Within r2SCAN, YNi₃Al₄ in Im3̄m, no. 229 (remark: doubtful: the cell and its end members may not have kept one structure) is found to have an alloy formation enthalpy from the Pm3̄m parent compounds YAl and NiAl of 599.4 meV/atom.